[RPBE//r²SCAN+rVV10] clean In0.5Ga0.5As(110) surface after uptake of 1.4 Cl atoms/nm², cell area 1.46 nm² (remark: a rebuilt layer, which a real surface needn't reach; r2SCAN+rVV10 missed its lab check on level shifts; the alloy is an ordered stand-in): vacuum-level shift ΔE_vac from the unmodified surface, with the slab-interior potential as reference = 0.30 eV